Calculated properties

* Y2Si (I4/mmm): DFT (r2SCAN) shear modulus 47 GPa, Young's modulus 115 GPa
* monoclinic Sc<sub>8</sub>ZrN<sub>6</sub> (C2/m, no. 12): DFT (r2SCAN) shear modulus 103 GPa, Young's modulus 250 GPa